Simulation summary

compound; space group; system; measured; theory; remark; result
PtK2H6; Fm-3m; -; -; vdW-DF; -; bulk modulus 17 GPa
CuAu-ordered AlGaN2; P-4m2; -; -; DFT-PBEsol; -; lowest optical phonon at the zone centre (negative if imaginary) 251.6 cm⁻¹
Ga3YO6; R3; (0001) biaxial strain, ε = -3%; -; r2SCAN+D3(BJ)-ATM; -; volume 10.2 Å³/atom
sarcopside-type Ni3P2O8; P21/c; -; -; DFT-PBEsol; -; magnetic moment 0.46 μB/atom
Mg4ZnSe5; I4/m; -; -; PBEsol+U; -; volume 19.9 Å³/atom
LiInSe2; P-4m2; -; LiInSe2 (Pna21): refractive index = 2.4422 (single crystal, at 650 nm, greatest principal value, as-grown crystal, n_Z); DFT-PBEsol; doubtful; "mean electronic relative permittivity 6.287; long-wavelength refractive index (mean over directions) 2.507"
SnSiC2; P63mc; -2.4% biaxial strain in the (0001) plane; -; PBE+D3(BJ); -; "energy relative to the unstrained cell 19.95 meV/atom; mean in-plane stress, positive in tension -10.57 GPa"
B3P2As; I-4m2; uniaxial strain ε = -1% along [100]; -; DFT-PBEsol; -; volume 12.1 Å³/atom